DFT results

When B_Si in 3C-SiC (No. 216) is calculated with hybrid DFT (HSE06), the defect magnetic moment μ in the q = 0 state is 1 μ_B and the defect magnetic moment μ in the q = -1 state is 0 μ_B.
When the Si_Ge-C_Ge associate in diamond-cubic Ge is calculated with hybrid DFT (HSE06), the defect magnetic moment μ in the q = 0 state is 0 μ_B.
When the Al_Zn-Al_Zn associate in Ga1 In1 O4 Zn1 (No. 10) (ordered alloy phase) is calculated with hybrid DFT (HSE06), the defect magnetic moment μ in the q = +2 state is 0 μ_B.
When the S_C-Ge_C associate in C (No. 227) is calculated with hybrid DFT (HSE06), the defect magnetic moment μ in the q = +2 state is 0 μ_B, the defect magnetic moment μ in the q = +1 state is 1 μ_B, the defect magnetic moment μ in the q = 0 state is 0 μ_B and the defect magnetic moment μ in the q = -1 state is 1 μ_B.